ZrGeTiSiO8 [I-4m2], at 10 gigapascals by revTPSS => harmonic average of the effective mass of holes over crystal directions 7.493 m₀
Rb2S3 [Cmc21], -0.5% biaxial strain in the (100) plane by GLLB-SC => calculated band gap E_g 2.86 eV
GeSi2 [Imm2] by DFT (LDA) => lowest zone-centre optic mode frequency (negative when imaginary) 105.5 cm⁻¹
NiCsGeO4 [P63] by PBE+U => ΔE_f -1.65 eV per atom
Ge2CdZnO4 [Pm] by DFT (LDA) (remark: doubtful: it includes the strain energy of another functional's geometry) => ΔE_f -1.19 eV per atom
BaSrTi2O6 (BST50) [R3m], (0001)-plane biaxial strain: -2% by PET-MAD-S 1.6 (machine-learned potential) => energy relative to the unstrained structure 10.66 meV/atom, mean in-plane normal stress in the tension-positive convention -7.181 GPa
Ge5Si [P3m1] by DFT-PBE (remark: without LO-TO splitting) => highest phonon wavenumber at q = 0 (without LO–TO splitting) 381 cm⁻¹
BiSbAs2O10 [P-1], +2% biaxial strain in the (100) plane by LAK => harmonic average of the effective mass of holes over crystal directions 2.768 m₀
Pt2Ba [Fd-3m] by DFT (r2SCAN) => bulk modulus 113 GPa
ordered Hf0.5Zr0.5O2 [I-4m2] by DFT-PBE => average volume per atom 14.4 Å³ per atom
ordered GeTe0.25Se0.75 [R3m], uniaxial [0001] strain of +1.2% by PET-MAD-S 1.6 (machine-learned potential) (remark: doubtful: it relaxed to a cell whose proportions differ from the given one's by over 8%) => average volume per atom 25.5 Å³ per atom
CdIn2Se4 (cadmium indium selenide) [P-42m], ε_biax = +1% in the (001) plane, all other strains zero by HSE06@PBE => calculated E_g^dir 1.641 eV; vs lab value: unstrained CdIn2Se4 (pseudocubic, P-42m): smallest direct gap 1.72 eV (300 K, optical)
TiSTe, sheet, on the lattice of HfSTe by HSEsol => calculated E_g^dir 0.543 eV
Hf2ThO6 [C2/m] by MACE-MPA-0 (machine-learned potential) => average volume per atom 14.9 Å³ per atom
ordered Ga0.5Al0.5N [P4/mmm], uniaxial ε_[001] = -3%, ε_⊥ = 0 by GW (G0W0@PBE) => calculated band gap E_g 2.05 eV
VTiGe4 [F222], (001)-plane biaxial strain: -1.6% by DFT (r2SCAN) => DOS within ~0.2 eV of E_F 0.364 states/eV per atom
Mn2SbPSe6, atomically thin sheet by DFT-PBEsol (remark: not the ground state) => DOS within ~0.2 eV of E_F 0.438 states/eV per atom, spin polarization near the Fermi level 45.01 %, maximum local spin moment 3.571 μB
HfZrSnO6 [P3m1], at 5 GPa by HSE06@PBE => calculated E_g^dir 4.790 eV
kesterite CZTS, ε_biax = +3% in the (001) plane, all other strains zero by PET-OMat-S (machine-learned potential) => energy relative to the unstrained structure 15.48 meV/atom, mean in-plane normal stress in the tension-positive convention 3.802 GPa
NiFe2Ru [P4/mmm], uniaxial [001] strain of +2% by DFT (r2SCAN) => DOS within ~0.2 eV of E_F 1.099 states/eV per atom, avg. Fermi velocity v_F 2.312 10⁵ m/s, spin polarization near the Fermi level -31.54 %, maximum local spin moment 3.082 μB
ordered GeS0.125Se0.875 [Cm], uniaxial [010] strain of -0.75% by rev-vdW-DF2 => calculated E_g^dir 0.867 eV
1T-VTe2 [P-3m1], +1% uniaxial strain along [0001] by PBE+D3(BJ) => total magnetic moment per atom 0.24 μ_B/atom
CdCa6Sr [P4/mmm] by DFT (LDA) => average volume per atom 34.3 Å³ per atom
ZrCl4 (zirconium tetrachloride) [P2/c], uniaxial [100] strain of -2.4% by PBE+D3(BJ) => calculated band gap E_g 3.63 eV